First-principles data

HSEsol gives PbZn5Se3Te3 (P3m1, #156) (remark: doubtful: the gap is so narrow that the bands may be crossed or inverted) a calculated bandgap of 0.1 eV.
PBE predicts that NiAl2 (Immm, #71) ((001) plane strained biaxially by -2.4%) has a cell length a of 3.083 Å, a b-axis length of 3.133 Å, a c-axis lattice parameter of 8.253 Å, a density of 4.693 g cm⁻³, an average nearest-neighbor distance of 2.546 Å and a d_min(Ni–first shell) of 2.546 Å.
PBE+U predicts that Ba2EuGd4O9 (R3, #146) has a cell length a of 6.149 Å and a c-axis lattice parameter of 25.96 Å.
LDA predicts that RuNiCu (Fmm2, #42) (under an applied pressure of 10 GPa) has a density of states within about 0.2 eV of the Fermi energy of 1.327 states/eV per atom and an average v_F of 2.765 10⁵ m/s.
PBEsol gives Li2Si (R-3m) a density of states within about 0.2 eV of the Fermi energy of 0.181 states/eV per atom.
AM05+U predicts that Ba2FeNbO6 (P4/mmm, #123) (uniaxially strained by +2.4% along [001]) (remark: not the ground state) has a density of states within about 0.2 eV of the Fermi energy of 0.043 states/eV per atom, a spin polarisation in the vicinity of the Fermi level of 29.62 % and a largest atomic spin magnetic moment of 4.250 μ_B.
vdW-DF-cx predicts that CoAl (Pm-3m, #221) (same cell size and shape as IrAl) has a density of states within about 0.2 eV of the Fermi energy of 0.615 states/eV per atom, an average v_F of 2.659 10⁵ m/s and a largest atomic spin magnetic moment of 0.000 μ_B.
PBEsol predicts that ScHg2Se3F (P-6m2, #187) has a density of states within about 0.2 eV of the Fermi energy of 0.133 states/eV per atom.